Formula, Symmetry, Method, Remark, Result, measured
AlIn3Sb2Bi2, Fmm2, PET-OMat-S (machine-learned potential), -, formation energy -0.03 eV per atom, -
Al3In3P5Sb, Cm, r2SCAN meta-GGA, without LO-TO splitting, highest zone-center phonon frequency 428 cm⁻¹, -
tin monoxide (SnO), Pca21, TASK, -, calculated band gap 2.67 eV, SnO (P4/nmm): band gap 0.7 eV
BeTe2Zn, Pmn21, r2SCAN meta-GGA, -, calculated smallest direct gap 2.280 eV, -